La2MnNi3Ge4 (space group P-4m2) | r2SCAN meta-GGA | log moment slope with log volume 0.59 | hydrostatic bulk modulus 108 GPa
Ba2Ru3O9 (space group #197) | r2SCAN meta-GGA | log moment slope with log volume 1.36 | hydrostatic bulk modulus 95.4 GPa
TiCo3Ga2 (space group #164) | r2SCAN meta-GGA | log moment slope with log volume 2.17 | hydrostatic bulk modulus 175 GPa
CaCr2Al20 (space group #227) | r2SCAN meta-GGA | log moment slope with log volume 3.40 | hydrostatic bulk modulus 88.3 GPa
V4Ru5Pd (space group P4/mmm) | r2SCAN meta-GGA | log moment slope with log volume 5.71 | hydrostatic bulk modulus 243 GPa
NiRh9Ir2 (space group #123) | r2SCAN meta-GGA | log moment slope with log volume 3.04 | hydrostatic bulk modulus 287 GPa
Ti3V3Pd2 (space group Pmm2) | r2SCAN meta-GGA | log moment slope with log volume 5.72 | hydrostatic bulk modulus 152 GPa
La3Zn4Al4 (space group Immm) | r2SCAN meta-GGA | log moment slope with log volume 0.23 | hydrostatic bulk modulus 68.1 GPa
CeTiGe (space group #139) | r2SCAN meta-GGA | log moment slope with log volume 0.32 | hydrostatic bulk modulus 73.1 GPa
V2Ni3Ru3 (space group #47) | r2SCAN meta-GGA | log moment slope with log volume 8.55 | hydrostatic bulk modulus 267 GPa
Hf3CoRhCuAl3 (space group #174) | r2SCAN meta-GGA | log moment slope with log volume 2.79 | hydrostatic bulk modulus 154 GPa
HfMn2Al5 (space group #139) | r2SCAN meta-GGA | log moment slope with log volume 1.45 | hydrostatic bulk modulus 104 GPa
VFeAu (space group #107) | r2SCAN meta-GGA | log moment slope with log volume 1.19 | hydrostatic bulk modulus 146 GPa
ZnF3 (space group #167) | r2SCAN meta-GGA | log moment slope with log volume -0.01 | hydrostatic bulk modulus 29.7 GPa
Ti2FeIr2CuIn2 (space group #115) | r2SCAN meta-GGA | log moment slope with log volume 1.36 | hydrostatic bulk modulus 175 GPa
La4Co4Ga (space group C2/m) | r2SCAN meta-GGA | log moment slope with log volume 1.56 | hydrostatic bulk modulus 49.3 GPa
Ba3NiSn2O9 (space group #164) | r2SCAN+U | log moment slope with log volume 6.15 | hydrostatic bulk modulus 111 GPa
LaCoRu (space group #74) | r2SCAN meta-GGA | log moment slope with log volume 0.68 | hydrostatic bulk modulus 95.6 GPa
ScNi6In6 (space group #71) | r2SCAN meta-GGA | log moment slope with log volume 3.07 | hydrostatic bulk modulus 123 GPa
Co2Fe3Ti(PO4)6 (space group R3) | r2SCAN+U | log moment slope with log volume -0.24 | hydrostatic bulk modulus 126 GPa
Sr5In2N4 (space group Cmce) | r2SCAN meta-GGA | log moment slope with log volume 0.40 | hydrostatic bulk modulus 58.2 GPa
VOs (space group #221) | r2SCAN meta-GGA | log moment slope with log volume 2.95 | hydrostatic bulk modulus 293 GPa
Y4Sb3 (space group #220) | r2SCAN+rVV10 | log moment slope with log volume 1.89 | hydrostatic bulk modulus 69.0 GPa
Sr12P5N2 (space group C2/m) | r2SCAN+rVV10 | log moment slope with log volume -0.35 | hydrostatic bulk modulus 39.2 GPa